LiHfPtTl (F-43m); DD-RSH-CAM; calculated band gap 1.02 eV
rhombohedral KScSeTe (R3m); PET-MAD-S 1.6 (machine-learned potential); volume 29.2 Å³/atom
tetragonal Hg$_8$SeTe$_7$ (P-42m); N12; volume 34.6 Å³/atom
orthorhombic AlInO$_2$Cl$_2$ (Pmm2); DD-RSH-CAM; calculated smallest direct gap 6.860 eV